Computed values

When the band of the Hf-O stretch of OH bonded to two Hf (mixed with the bend of OH bonded to two Hf; one mode per cell) at the reacting site after the step (O)2HfCl2* + H2O → (O)2HfCl(OH)* + HCl (earlier: HfCl4 binds at O-H and loses Cl as HCl, then the grafted group loses Cl as HCl to another O-H) on hydroxylated monoclinic HfO2(-111), with 2.3 terminal OH and 2.3 bridging OH per nm² (1.3 nm² cell) is calculated with r2SCAN+rVV10 (remark: not checked against measurements; the product may have lower forms), the surface-normal component of the infrared intensity per cell is 76 km/mol.